- In$_{3}$GaO$_{6}$ (space group R3): HSE formation energy per atom -1.67 eV per atom
- HfZnAl$_{2}$ (space group P4/mmm): GGA-PBEsol formation energy per atom -0.40 eV per atom
- CuCdBeGaTe$_{4}$ (space group I$\bar{4}$): r2SCAN+rVV10 formation energy per atom -0.39 eV per atom
- Cs$_{2}$Zn$_{3}$Sn$_{2}$ (space group I2$_{1}$3): HSE formation energy per atom -0.07 eV per atom